Simulation summary

formula & functional & remark & result \\
\hline
junction between gallium antimonide and InP₀.₆₈₇₅Sb₀.₃₁₂₅, pseudomorphic on GaSb(001) & HSE06 + SOC & - & CBO (second layer − the first layer) -0.437 eV; calculated energy gap of the second layer 0.573 eV \\
junction between Al₀.₇₅Ga₀.₂₅As₀.₂₅Sb₀.₇₅ and Al₀.₂₅Ga₀.₇₅As₀.₃₇₅Sb₀.₆₂₅, pseudomorphic on InP(110) & HSE06 + SOC & - & CBO (second layer − the first layer) 0.041 eV; calculated energy gap of the second layer 1.047 eV \\
InP0.6875Sb0.3125/Al0.5Ga0.5Sb on GaSb(001) & HSE06 + SOC & - & CBO (second layer − the first layer) 0.850 eV; calculated energy gap of the first layer 0.573 eV \\
junction between Si₀.₂₁₈₇₅Ge₀.₇₈₁₂₅ and Si₀.₉₀₆₂₅Sn₀.₀₉₃₇₅, pseudomorphic on Si₀.₃₇₅Ge₀.₆₂₅(001) & HSE06 + SOC & the electron barrier from the first layer into the second missed its lab check & CBO (second layer − the first layer) -0.423 eV \\
GaAs/GaP0.75Sb0.25 on GaAs(001) & HSE06 + SOC & the electron barrier from the first layer into the second and hole barrier from the first layer into the second missed their lab checks & CBO (second layer − the first layer) 0.299 eV \\
junction between In₀.₇₅Ga₀.₂₅As₀.₇₅Sb₀.₂₅ and InP₀.₆₈₇₅Sb₀.₃₁₂₅, pseudomorphic on GaSb(001) & HSE06 + SOC & - & CBO (second layer − the first layer) 0.345 eV; calculated energy gap of the first layer 0.142 eV; calculated energy gap of the second layer 0.573 eV \\
junction between gallium antimonide and In₀.₃₁₂₅Ga₀.₆₈₇₅As₀.₃₁₂₅Sb₀.₆₈₇₅, pseudomorphic on GaSb(001) & HSE06 + SOC & - & CBO (second layer − the first layer) -0.373 eV; calculated energy gap of the second layer 0.315 eV \\
junction between gallium antimonide and In₀.₈₁₂₅Ga₀.₁₈₇₅P₀.₃₁₂₅Sb₀.₆₈₇₅, pseudomorphic on GaSb(001) & HSE06 + SOC & - & CBO (second layer − the first layer) -0.300 eV; calculated energy gap of the second layer 0.335 eV \\
junction between AlAs₀.₃₇₅P₀.₁₈₇₅Sb₀.₄₃₇₅ and AlAs₀.₅P₀.₅, pseudomorphic on AlAs(001) & HSE06 + SOC & the electron barrier from the first layer into the second and hole barrier from the first layer into the second missed their lab checks & CBO (second layer − the first layer) -0.136 eV \\
junction between Si₀.₈₇₅Sn₀.₁₂₅ and Si₀.₅₆₂₅Ge₀.₄₃₇₅, pseudomorphic on Ge(001) & HSE06 + SOC & the electron barrier from the first layer into the second missed its lab check & CBO (second layer − the first layer) 0.073 eV; VBO (first layer − the second layer) -0.157 eV; calculated energy gap of the first layer 0.733 eV \\
junction between gallium arsenide and Al₀.₀₆₂₅Ga₀.₉₃₇₅P₀.₆₈₇₅Sb₀.₃₁₂₅, pseudomorphic on GaAs(001) & HSE06 + SOC & the electron barrier from the first layer into the second and hole barrier from the first layer into the second missed their lab checks & CBO (second layer − the first layer) 0.372 eV \\
Al0.5625Ga0.4375As0.8125P0.1875/AlP0.8125Sb0.1875 on GaAs(001) & HSE06 + SOC & the electron barrier from the first layer into the second and hole barrier from the first layer into the second missed their lab checks & CBO (second layer − the first layer) -0.408 eV \\
junction between gallium antimonide and In₀.₆₂₅Al₀.₃₇₅P₀.₃₇₅Sb₀.₆₂₅, pseudomorphic on GaSb(001) & HSE06 + SOC & - & CBO (second layer − the first layer) 0.041 eV \\
junction between AlAs₀.₆₂₅P₀.₃₇₅ and In₀.₄₃₇₅Al₀.₅₆₂₅P, pseudomorphic on GaAs(001) & HSE06 + SOC & - & CBO (second layer − the first layer) 0.185 eV \\
junction between In₀.₆₈₇₅Al₀.₃₁₂₅As₀.₆₈₇₅Sb₀.₃₁₂₅ and In₀.₃₁₂₅Ga₀.₆₈₇₅As₀.₃₁₂₅Sb₀.₆₈₇₅, pseudomorphic on InAs(001) & HSE06 + SOC & - & CBO (second layer − the first layer) 0.047 eV; calculated energy gap of the second layer 0.342 eV \\
In0.5Al0.5P/AlAs0.6875P0.1875Sb0.125 on GaAs(110) & HSE06 + SOC & the electron barrier from the first layer into the second and hole barrier from the first layer into the second missed their lab checks & CBO (second layer − the first layer) -0.156 eV \\